Simulation summary

1. monoclinic In4Cu3Ni5 (P2/m), neutral V_Cu center (next to 4 In and 8 Ni), 24-atom cell: DFT (r2SCAN) density of states N(E) averaged over approximately EF ± 0.4 eV 0.516 states/eV per atom
2. (10-11) trigonal U2PN2 surface (P-3m1), 8.7 Å film: PBEsol+SOC (remark: doubtful) calculated band gap Eg 0.00 eV
3. scheelite calcium wolframate, Mn_W center, 25% Mn: HISS calculated widest band gap in the vicinity of the Fermi level 3.099 eV, calculated HOMO-LUMO energy gap ΔEHL 3.099 eV, cell spin magnetic moment 1 μB, largest atomic spin magnetic moment 0.888 μB
4. Ba2AuO4 (I4/mmm), (001) surface, 19.3 Å film: HSE12s calculated band gap Eg 0.00 eV
5. (010) orthorhombic GaAu5Sc6 surface (Cmmm), 14.3 Å film: hybrid DFT (HSE06) electron work function 3.79 eV
6. O1-NiO2 (P-3m1), Co substituting for Ni, 1 in 9: r2SCAN+rVV10 substitutional energy -0.40 eV
7. orthorhombic ordered Hf0.5Ti1.5Pt3 (Amm2): optPBE-vdW (remark: doubtful: it includes the strain energy of another functional's geometry) mixing energy relative to Hf2Pt3 and Ti2Pt3 in the I4/mmm structure 8.037 meV per atom
8. monoclinic Zn2Pt3La2 (P2_1/m), neutral V_La center (12-fold site), 28-atom cell, from the pure elements: PET-MAD-S 1.6 (machine-learned potential) energy of formation 3.67 eV
9. Mg2PtPd3 (Cmmm), (010) surface, 12.1 Å film: optPBE-vdW electron work function 4.61 eV
10. monoclinic InAgSeSO8 (Cm): hybrid DFT (HSE06) mixing energy relative to AgInSe2O8 and AgInS2O8 in the C2/m structure 3.743 meV per atom
11. trigonal MgO (magnesium monoxide) (P3m1), N_O center (site 4 of 6), 1 in 24: DD-RSH-CAM calculated HOMO-LUMO energy gap ΔEHL 4.994 eV, cell spin magnetic moment 1 μB, largest atomic spin magnetic moment 0.712 μB
12. monoclinic Cr2GaRbO8 (C2/m), Sr_Rb center, 1 in 4: HISS calculated widest band gap in the vicinity of the Fermi level 2.593 eV, calculated HOMO-LUMO energy gap ΔEHL 0.398 eV, cell spin magnetic moment 1 μB, largest atomic spin magnetic moment 0.509 μB
13. monoclinic Sn2Ti5 (C2/m): DFT (r2SCAN) density of states N(E) averaged over approximately EF ± 0.4 eV 1.021 states/eV per atom
14. GdPdCd (P-62m): PBEsol+U density of states N(E) averaged over approximately EF ± 0.4 eV 0.644 states/eV per atom, spin polarization near EF 10.54 %, largest atomic spin magnetic moment 6.972 μB
15. (010) orthorhombic Mo11Ti surface (Cmmm), 13.2 Å film: MACE-MPA-0 (machine-learned potential) surface energy σ 2.84 J/m²
16. orthorhombic PbS2 (lead disulfide) (Pnnm), (010) surface, 10.5 Å film: GW (G0W0 from r2SCAN) calculated band gap Eg 1.67 eV